First-principles data

Formula, System, Functional, Remark, "Ga 2p3/2 BE (vs. E_vac of the adsorbate-free surface, one-point calibration to experiment) [eV]"
bare β-Ga2O3(010), "surface Ga atom (bonded to H and 3 O; 0.2 Å below the adsorbate-free surface's top heavy atom) beside reacted SiHMe3 (split into C3H9Si (on O) and H (on Ga)), coverage 0.73 per nm²", r2SCAN ΔSCF on r2SCAN+rVV10 geometries, "its lab check passed, but had no case like this; the surface is metastable, as it has a lower form; its calibration, in a metal, may not carry over; other products may be lower", 1122.69
bare GaAs(110), "surface Ga atom (bonded to 3 As, and to Cl of the adsorbate; 0.3 Å below the adsorbate-free surface's top heavy atom) beside reacted Si2Cl6 (split into Cl5Si2 (on As) and Cl (on Ga)), coverage 0.74 per nm²", HSE06 ΔSCF on r2SCAN+rVV10 geometries, "its lab check passed, but had no case like this; its calibration, in a metal, may not carry over; other products may be lower", 1122.00
amorphous InGaZnO4 with 6.9 OH per nm², "surface Ga atom (bonded to 4 O; 4.7 Å below the adsorbate-free surface's top heavy atom) beside the adsorbed product of the step O-H* + O-AlMeCl* → (O)2AlCl* + CH4 (earlier: AlMe2Cl monomer binds at O-H and loses Me as CH4), coverage 0.86 per nm²", HSE06 ΔSCF on r2SCAN+rVV10 geometries, "its lab check passed, but had no case like this; one small patch, and a learned potential made the glass; the surface is metastable, as it has a lower form; its calibration, in a metal, may not carry over; the product may have lower forms", 1121.64